Compound	Space group	Case	Theory	Remark	Result
Mg3Zn2CdS3Se3	Cm	-	AM05	doubtful: it includes the strain energy of another functional's geometry	formation energy from the elements -0.95 eV per atom
Ni6SbTe2(100) surface	I4mm, no. 107	slab thickness = 3.8 Å	BEEF-vdW	doubtful: it includes the strain energy of another functional's geometry	E_surf 1.03 J/m²
NiAgCu2Al6	P3m1, no. 156	Au incorporated on the Ni sublattice (Au_Ni), 1/4 substitution	r2SCAN+rVV10	doubtful: it includes the strain energy of another functional's geometry	substitution energy 1.08 eV
TiRh2Sn	Immm	-	r2SCAN	-	V/N 15.5 Å³/atom